{"formula": "PtPd2Ag6", "sg": "C2/m", "case": "(100) surface, 4.2 Å film", "xc": "DFT-r2SCAN", "nearest-neighbor distance averaged over all atoms [Å]": 2.755, "film thickness (nucleus to nucleus) [Å]": 2.781, "smallest interatomic separation [Å]": 2.618}
{"formula": "hexagonal In3 Pd1 Ru2 Sc3 (10-10) surface", "sg": "P-62m, #189", "case": "6.6 Å thick film", "xc": "DFT-r2SCAN", "nearest-neighbor distance averaged over all atoms [Å]": 2.654, "film thickness (nucleus to nucleus) [Å]": 4.994, "smallest interatomic separation [Å]": 2.536}
{"formula": "CsRbLa2O4", "sg": "P-6m2", "case": "(11-20) surface, 3.7 Å film", "xc": "DFT-HSE06", "nearest-neighbor distance averaged over all atoms [Å]": 2.347, "film thickness (nucleus to nucleus) [Å]": 2.721, "smallest interatomic separation [Å]": 2.200}
{"formula": "tetragonal Mg1 Ru2 Sc3 (110) surface", "sg": "P4/mmm, #123", "case": "6.8 Å thick film", "xc": "DFT-r2SCAN", "nearest-neighbor distance averaged over all atoms [Å]": 2.753, "film thickness (nucleus to nucleus) [Å]": 4.655, "smallest interatomic separation [Å]": 2.600}